Computed values

Within ωB97X-D3(BJ), the transition state of the gas-phase ligand exchange Cu(Me-amd) + Si2H6 → CuH + CH3NC(CH3)N(CH3)SiH2SiH3 (singlet path; Me-amd: N,N'-dimethylacetamidinate) is found to have a Mayer bond order of the additional Cu–H bond between the two reactants of 0.32 and a net charge of the first reactant fragment from Hirshfeld population analysis of 0.27 e. the reaction Mo(acac)* + O* → Mo* + CH3C(O)2CHC(CH3)O* on Mo(110) (acac: acetylacetonate) was studied in rev-vdW-DF2 (remark: this method puts whole depositions too far uphill), where its surface reaction energy ΔE, each adsorbate in its own cell equals 1.17 eV. Within r²SCAN-D4//PBE0-D3(BJ), the gas-phase reaction WCl4 + NH3 → WCl3(NH2) + HCl (remark: not checked against measurements) is found to have a heat of reaction at 298 K (ΔH, negative if exothermic) of 47.8 kJ/mol. Within RPBE//r²SCAN+rVV10, the reaction Hf* + 4 F* + 3 Al(CH3)3(g) → HfF(CH3)3(g) + 3 AlF(CH3)2(g) at the added Hf atom (originally bonded to 6 F) on HfF4 (100) with one HfF4 unit added (1.52 nm² cell) (remark: r2SCAN+rVV10 missed its lab check on which materials etch) is found to have a net reaction energy per atom removed of 0.71 eV. Within HSE06, an O vacancy near the interface of amorphous Al2O3 on amorphous In3GaZn2O8 (5.2 Å into the amorphous Al2O3 from interface 1) (remark: one site in one model; one charge is only metastable; this method missed its lab check) is found to have a +1/0 trap level above the valence band edge of amorphous In3GaZn2O8 of 3.16 eV. A nitrogen–tin defect pair (N(O)–Sn(In)) in InGaZnO4 in P2/m, monoclinic (with its cations ordered, in its lowest form at each charge) was studied in r²SCAN (remark: the pair may not be bound; the supercell may bias an open shell's anisotropy; not checked against measurements), where its lowest principal value of the defect elastic dipole, q = +1, Fermi energy at the valence-band maximum (expansion positive) equals -1.6 eV, its intermediate principal value of the elastic dipole tensor (positive = expansive) for charge state +1, Fermi level at the VBM equals 0.9 eV and its largest principal value of the elastic dipole tensor in charge state +1 with the Fermi level at the VBM (positive for lattice expansion) equals 7.1 eV. the gas-phase reaction SeH(CF3) → SeH + CF3 was studied in PBE0-D3(BJ), where its d_reactant(Se-C), leaving ligand equals 1.957 Å, its total Wiberg-Mayer bond index to the leaving ligand equals 0.97, its relaxed force constant of the dissociating bond equals 253 N/m, its Bader charge of the leaving ligand in the reactant equals -0.21 e and its electronic bond dissociation energy without fragment relaxation equals 287 kJ/mol. the gas-phase reaction e + GeCl2(CO) → CO⁺ + GeCl2 + 2e was studied in PBE0-D3(BJ)//ωB97X-D3(BJ) (remark: not checked against measurements), where its thermodynamic threshold energy at 0 K equals 14.14 eV. Within r²SCAN, an O atom (bonded to 2 In and 2 Ga at 1.87 to 2.22 Å) in amorphous In-Ga-Zn-O (In:Ga:Zn = 4:1:1) (defect-free, quenched sample 4) (remark: such values missed their lab check; a learned potential made the glass) is found to have a ¹⁷O quadrupole coupling constant (C_Q) of 3.07 MHz and an EFG tensor asymmetry of 0.41. Within r²SCAN, an O atom (bonded to 2 Ga and 1 Zn; 3.82 Å from the defect) at interstitial H (charge -1; as a hydroxyl; nearest metals Zn at 2.3 Å, Ga at 2.3 Å, Ga at 2.5 Å, Ga at 3.2 Å and Zn at 3.3 Å) in amorphous Ga-Zn oxide (Ga:Zn = 1:1) (remark: not checked against measurements; a learned potential made the glass; it may ionize in a larger cell; metals trap two of the electrons, and in HSE06 such forms are almost never as stable as charge +1; includes a lasting rearrangement of the glass; without the cell's charged background, about 0.2 eV higher per unit of positive charge; with the core hole its sign may differ) is found to have an initial-state O 1s core-level binding energy shift relative to the O average in the defect-free film of -0.29 eV and an initial-state oxygen 1s core-electron binding energy minus that of the same atom without the defect of -0.37 eV. the asymmetric 39° grain boundary (2 -1 2)/(3 -7 14) in C11b MoSi2 was studied in GGA-PBEsol (remark: not checked against measurements; a lower structure may exist), where its γGB equals 2.42 J/m^2. PtAl in P2_13, cubic was studied in RPBE on rescaled r²SCAN geometries (remark: not checked against measurements), where its bulk ballistic G/A along [010] (T = 300 K) equals 0.232 ×10¹⁵ S/m².